Computed values

crystal, symmetry, theory, result
SrTi2SnO6, R3m, r²SCAN, volume 12.3 Å³ per atom
ZrNF, P21/m, "HSE06 with spin-orbit coupling where it matters, averaged at 300 K, over all directions", mean hole mass in HSE06 0.76 mₑ
Cs2YBiTe, Pbcm, r²SCAN, volume 52.0 Å³ per atom
Sr3NiO4, Pnma, HSE06, calculated least direct gap 3.75 eV; calculated band gap with spin-orbit coupling 3.73 eV